| crystal | symmetry | system | method | remark | result |
|---|---|---|---|---|---|
| orthorhombic BeSnAs2 | Pna2_1, No. 33 | - | DFT-r2SCAN | - | K_0 68 GPa |
| trigonal Zn5Te4Se | P3m1, No. 156 | - | r²SCAN+rVV10 | - | crystallographic density D_x 5.64 g/cm3; E_hull (compound itself excluded from the hull) 23 meV/atom; cohesive energy (E_coh) 2.68 eV/atom |
| orthorhombic CaPd9Hg2 | Fmmm, No. 69 | (301) slab | DFT-r2SCAN | - | surface energy σ 1.1 J/m² |
| TiNb3S6 | Pm | - | r²SCAN+rVV10 | - | crystallographic density D_x 4.82 g/cm3; E_hull (compound itself excluded from the hull) 115 meV/atom; cohesive energy (E_coh) 5.74 eV/atom; N(E_F) 0.47 per eV per atom |
| TlSe-type TlInS2 | I4/mcm | (110) surface | r²SCAN+rVV10 | - | ionization energy 4.8 eV |
| thiospinel CuTi2S4 | - | - | DFT-r2SCAN | - | crystallographic density D_x 3.84 g/cm3; cohesive energy (E_coh) 4.94 eV/atom; N(E_F) 0.457 per eV per atom |
| tetragonal Co4PdGa2Al3 | P4/mmm, No. 123 | - | DFT-r2SCAN | - | K_0 174 GPa |
| orthorhombic Hf2Nb3AlSi2As | Pnma, No. 62 | (011) slab | DFT-r2SCAN | on (011), C next to Hf, H to Hf and Nb | r²SCAN co-adsorption energy of adjacent CH4 fragments -0.47 eV |
| trigonal BeTiN2 | P3m1, No. 156 | - | DFT-r2SCAN | - | average volume per atom 9 A^3/atom |
| monoclinic Cs2Mg2PtTiSb2O12 | P2, No. 3 | - | DFT-r2SCAN | - | elastic shear modulus 32 GPa; tensile modulus 84 GPa |
| tetragonal Ir19Al18Si24 | I4/mmm, No. 139 | - | DFT-r2SCAN | - | magnetic moment 0.0 Bohr magnetons per atom |
| trigonal Cd2Sn2TeI6 | P-3m1, No. 164 | H interstitial (H(i)) | the study of a defect (r²SCAN+rVV10, against HSE06's band edges) | - | defect formation energy at mid-gap under the most favorable growth conditions 1.42 eV |
| tetragonal NaCaSb | P4/nmm, No. 129 | - | r²SCAN+rVV10 | - | formation energy -0.8 eV/atom |
| tetragonal MgIn2GeN4 | I-42m, No. 121 | - | DFT-HSE06 | - | calculated E_g 1.9 eV |
| triclinic Mn12P23S | P1, No. 1 | - | DFT-r2SCAN | - | crystallographic density D_x 4.75 g/cm3; cohesive energy (E_coh) 3.72 eV/atom; N(E_F) 0.154 per eV per atom |
| monoclinic LiCu3ZnSi2S7 | Cc, No. 9 | (021) slab | DFT-r2SCAN | may be polar | surface energy σ 0.5 J/m² |
| cubic Zr6Co16Ge7 | Fm-3m, No. 225 | - | DFT-r2SCAN | - | crystallographic density D_x 8.56 g/cm3; E_hull (compound itself excluded from the hull) 37 meV/atom; cohesive energy (E_coh) 5.12 eV/atom; N(E_F) 0.40 per eV per atom |
| trigonal Ta3Fe4AlSb2 | P3m1, No. 156 | - | DFT-HSE06 | - | calculated minimum vertical gap between the valence and conduction bands 1.26 eV; calculated band-gap energy (incl. SOC) 1.25 eV |
| CsKSiAs2 | C2/m | - | DFT-HSE06 | - | calculated E_g 1.6 eV |
| Rb3Bi7O9Te3 | P63 | - | DD-RSH-CAM with r²SCAN's spin-orbit coupling | - | calculated E_g 2.3 eV |
| trigonal Pd3SiTe5 | P31m, No. 157 | - | DFT-r2SCAN | - | crystallographic density D_x 7.39 g/cm3; E_hull (compound itself excluded from the hull) 126 meV/atom; cohesive energy (E_coh) 3.38 eV/atom; N(E_F) 0.36 per eV per atom |
| orthorhombic Sr8La4Cu3O6N6 | Immm, No. 71 | - | DFT-r2SCAN | - | calculated E_g 0.0 eV |
| SrIn2Se4 | Pnma | - | r²SCAN+rVV10 | - | calculated minimum vertical gap between the valence and conduction bands 1.10 eV |
| Ag2TiAl | P4mm | - | DFT-r2SCAN | - | formation energy -0.2 eV/atom |
| orthorhombic YWC2 | Pnma, No. 62 | (102) slab | DFT-r2SCAN | - | vacuum work function 3.3 eV |
| monoclinic LaP5O14 | P2_1/c, No. 14 | - | DFT-HSE06 | - | calculated E_g 7.6 eV |
| monoclinic K3AlH6 | P2_1/c, No. 14 | - | HSEsol | - | formation energy -0.3 eV/atom |
| hexagonal KTaMo2Se6 | P-62m, No. 189 | - | r²SCAN+rVV10 | - | crystallographic density D_x 5.86 g/cm3; E_hull (compound itself excluded from the hull) -27 meV/atom; cohesive energy (E_coh) 4.71 eV/atom |
| LaCrSi2 | Cmcm | elements: metals | DFT-r2SCAN | - | lowest energy change on exchanging the positions of two dissimilar atoms 1.58 eV |
| orthorhombic PbSe | Cmcm, No. 63 | (010) slab | r²SCAN+rVV10 | - | surface energy σ 0.2 J/m² |
| half-Heusler HfNiSn | - | - | r²SCANh | - | magnetic moment 0.0 Bohr magnetons per atom |
| tetragonal Ba2SrTi2O7 | I4/mmm, No. 139 | - | r²SCAN+rVV10 | - | K_0 139 GPa |